First-principles data

1. low-density non-crystalline InGaZnO4 (mass density 4.75 g/cm³), O atom (bonded to 1 In, 1 Ga and 1 Zn; 3.46 Å from the defect) at an O vacancy holding two H (charge +2; as one H on metal and a hydroxyl; the missing O was bonded to 1 In and 3 Zn; nearest metals Zn at 1.9 Å, In at 1.9 Å, Zn at 2.0 Å, Zn at 3.1 Å and Zn at 3.2 Å): LAK on r2SCAN geometries (remark: such values missed their lab check; a learned potential made the glass) ¹⁷O QCC (C_Q) 4.76 MHz